Calculated properties

We ran PBEsol on HSE06 geometries on interstitial C in 4H-SiC (space group P63mc) (4H polytype, charge -1, spin 1/2, about Cs symmetry, nucleus: C with 1 C at 1.43 Å and 2 Si at 1.78 Å, with the most spin) and found that its isotropic ¹³C hyperfine coupling a is 37.0 MHz, its axial ¹³C hyperfine coupling b (A∥ = a + 2b) is 50.7 MHz and its net spin on the atom (in its Voronoi cell) is 0.528 electrons.